Simulation summary

tetragonal Ag1 Pd2 Sr2 (P4/mbm), (100) slab, 11.1 Å film | SevenNet-l3i5 (machine-learned potential) | γ_surf: 0.5 J/m²
tetragonal Au2 Co1 Ni1 Sn8 (I4/mmm) | HSE06 | calculated electronic band gap: 0.0 eV
hexagonal La1 Rh2 (P6₃/mmc), (101̄0) slab, 4.6 Å film | r²SCAN+SOC (remark: doubtful: it includes the strain energy of another functional's geometry) | γ_surf: 1.5 J/m²
rhombohedral Pd3 Te8 (R3̄) | r²SCAN | length of lattice vector a: 9.505 Å | unit-cell parameter c: 10.80 Å
rhombohedral Al5 Ga1 P6 (R3), neutral missing aluminum atom (site 2 of 3), 48-atom cell, from the pure elements | r²SCAN | formation energy E_f: 5.4 eV
monoclinic Cr5 V1 W2 (C2) | PBEsol (remark: doubtful: it relaxed to a cell whose proportions differ from the given one's by over 8%) | formation energy: 0.0 eV/atom
Cd4ZnSeTe4 (Cm) | PET-MAD-S 1.6 (machine-learned potential) | K0: 41 GPa
TaWMo2C4 (P3m1), (11-20) surface, 7.3 Å film | r²SCAN | WF: 4.3 eV
RhPt5Pd4 (P4/mmm), (110) surface, 3.9 Å film | r²SCAN | average distance from each atom to its closest neighbor: 2.661 Å | vertical distance between the film's topmost and bottommost nuclei: 2.044 Å | minimum interatomic distance: 2.610 Å
NbMoAg2Al4 (Pmm2), neutral Mo-on-Al antisite (site 4 of 4), 32-atom cell, from the pure elements | HSE06 (remark: doubtful: it includes the strain energy of another functional's geometry) | formation energy E_f: 0.3 eV
monoclinic Bi1 Rh1 Sr1 (P2₁/m), (010) slab, 11.3 Å film | optB86b-vdW | WF: 3.6 eV
tetragonal Sb5 Sc8 Sn1 (I4̄), bismuth-for-antimony substitution (site 1 of 2), 1 in 10 | r²SCAN+SOC | density of states within about 0.4 eV of the Fermi energy: 0.925 states/eV per atom